PbGa2H2 in P-3m1 | PET-OMat-S (machine-learned potential) | elastic constant C44: 17.82 GPa | Poisson's ratio (Hill average): 0.385 | longitudinal speed of sound in a polycrystal: 2.731 km/s | transverse speed of sound in a polycrystal: 1.181 km/s | elastic Debye temperature: 156.8 K
Ca2ZrTiO6 in P4/mmm, on the lattice of Pb2ZrTiO6 | MACE-MPA-0 (machine-learned potential) | elastic constant C44: 65.49 GPa
In2GaAlS6 in R3 | MACE-MPA-0 (machine-learned potential) | elastic constant C44: 19.29 GPa
Ga3As2Sb in I-4m2 | GGA-PBE (remark: doubtful: the k-mesh, or the interpolation on it, may be too coarse) | elastic constant C44: 42.17 GPa | Poisson's ratio (Hill average): 0.248 | Vickers hardness (empirical estimate): 5.097 GPa | longitudinal speed of sound in a polycrystal: 4.432 km/s | transverse speed of sound in a polycrystal: 2.564 km/s | elastic Debye temperature: 286.4 K
BaSrIrO4 in I4mm | MACE-MPA-0 (machine-learned potential) | elastic constant C44: 41.66 GPa
Cu in Fm-3m | GGA-PBE | elastic constant C44: 78.28 GPa | Poisson's ratio (Hill average): 0.338 | longitudinal speed of sound in a polycrystal: 4.846 km/s | transverse speed of sound in a polycrystal: 2.395 km/s | elastic Debye temperature: 349.9 K [lab value: C44 = 75.3 GPa (fcc), Poisson's ratio = 0.34 (fcc, 298 K), longitudinal speed of sound = 4.66 km/s (sheet, grade M-1, acoustic wave velocities), transverse speed of sound = 2270 m/s (298 K, rolled), Debye temperature = 315 K (fcc, 298 K)]
ZrSi5N8 in R-3m | MACE-MPA-0 (machine-learned potential) | elastic constant C44: 171.8 GPa
Sc2YN3 in P-3m1 | PET-OMat-S (machine-learned potential) | elastic constant C44: 132.0 GPa
NiAuPd2In2 in P3m1 | SevenNet-0 (machine-learned potential) | elastic constant C44: 6.94 GPa | Poisson's ratio (Hill average): 0.455 | longitudinal speed of sound in a polycrystal: 3.501 km/s | transverse speed of sound in a polycrystal: 1.002 km/s | elastic Debye temperature: 132.9 K
TaAs in I4_1md | PET-OMAD-S (machine-learned potential) | elastic constant C44: 91.06 GPa
Mg3CdZn2O6 in P3m1 | SevenNet-l3i5 (machine-learned potential) | elastic constant C44: 32.99 GPa
Cu2AlGaO4 in P-3m1 | SevenNet-l3i5 (machine-learned potential) | elastic constant C44: 32.46 GPa
4H-Ge in P63/mmc | DFT-LDA | elastic constant C44: 39.20 GPa
ordered Cd0.8Hg0.2Se in I-4m2 | Stillinger-Weber (force field) | elastic constant C44: 32.61 GPa | Poisson's ratio (Hill average): 0.273 | longitudinal speed of sound in a polycrystal: 3.817 km/s | transverse speed of sound in a polycrystal: 2.132 km/s | elastic Debye temperature: 233.4 K
TlAlSb2 in P-4m2, on the lattice of InAlSb2 | GGA-PBE | elastic constant C44: 25.95 GPa | Poisson's ratio (Hill average): 0.311 | longitudinal speed of sound in a polycrystal: 3.474 km/s | transverse speed of sound in a polycrystal: 1.819 km/s | elastic Debye temperature: 188.2 K
Au2AgGa in P-6m2 | SevenNet-l3i5 (machine-learned potential) (remark: doubtful: it relaxed to a cell whose proportions differ from the given one's by over 8%) | elastic constant C44: 21.69 GPa | Poisson's ratio (Hill average): 0.442 | longitudinal speed of sound in a polycrystal: 2.901 km/s | transverse speed of sound in a polycrystal: 0.937 km/s | elastic Debye temperature: 121.0 K